First-principles data

We ran r2SCAN ΔSCF on r2SCAN+rVV10 geometries on a surface Pd atom (bonded to 9 Pd, and to 2 C of the adsorbate; 0.1 Å above the adsorbate-free surface's top heavy atom; one of 2 alike) beside intact adsorbed pyridine on clean (111) surface of palladium (coverage 0.95 per nm²) (remark: its lab check passed, but had no case like this) and found that its Pd 3d5/2 core-level binding energy relative to E$_F$ (calibrated against one experimental peak) is 335.73 eV, its Pd 3d5/2 core-level shift with respect to the substrate line is 0.65 eV, its initial-state contribution to the Pd 3d5/2 core-level shift relative to the substrate peak is 0.31 eV and its core-hole screening contribution to the Pd 3d5/2 BE shift relative to the substrate signal is 0.34 eV.
When an intermediate of the gas-phase ligand exchange Ir(EtCp)(CO)2 + AlH3 → IrH(CO)2 + AlH2(EtCp) (singlet, with both the old and the new bonds) is calculated with ωB97X-D3(BJ), the aluminum–carbon distance for the bond that the reaction forms is 2.17 angstrom and the Mayer bond order for the aluminum–carbon bond established in the course of the reaction is 0.82.
When the etch step *GaF2 + *O + HF(g) + H2O(g) → *GaF2-F + *O-H + H2O(g) (HF splitting its H-F bond over GaF2 and O, with H2O as the proton's relay) on fluorinated β-Ga2O3(010), with 2.9 terminal F and 8.7 bridging F per nm² (at a site with one Ga that starts bonded to F at 1.75, F at 1.99, O at 1.87, O at 1.87 and O at 2.05 Å, 1.37 nm² cell) is calculated with HSE06-D3(BJ)//r2SCAN+rVV10 (remark: not checked against measurements; a barrierless path may exist; a higher saddle may lie on the way; the product is barely a minimum; the surface is metastable, as it has a lower form), the reverse activation barrier with respect to the adsorbed final state is 0.02 eV.
We ran TASK on r2SCAN geometries on GaAs (F-43m) with Hf replacing 3.12% of the Ga atoms (6.9×10²⁰ cm⁻³) (periodic array of neutral dopants, at the undoped r2SCAN lattice, no spin-orbit coupling) (remark: not checked against measurements) and found that its first moment of the majority-spin Hf d-derived conduction-band level, measured from the VBM is 2.67 eV, its majority-spin conduction-band Hf d level, bottom relative to E$_{VBM}$ is 2.32 eV, its upper edge of the majority-spin Hf d band in the conduction band, above the VBM is 2.83 eV, its filling of the majority-spin Hf d level in the conduction band is 0.0 % and its hafnium share of the majority-spin Hf d band in the conduction band is 29 %.